First-principles data

Na3InO3 (P-1) / DFT-HSE06 / formation energy -1.4 eV per atom